DFT results

La8NiGa2 (C2/m); r2SCAN; shear modulus: 13.8 GPa; Young's modulus E: 37.0 GPa; Poisson's ratio ν: 0.34; crystal density: 6.65 g/cm^3; inverse volume compressibility: 35.9 GPa; elastic anisotropy (universal index): 1.9
TiMnGe (P-62m); r2SCAN; volume dependence of the magnetic moment, ∂ln m/∂ln V: 1.17; inverse volume compressibility: 113 GPa